DFT results

ScNiAl<sub>2</sub> in P4/mmm by PBEsol (remark: doubtful: the cell and its end members may not have kept one structure) → alloy formation enthalpy from the Pm-3m parent compounds ScAl and NiAl 137.1 meV atom⁻¹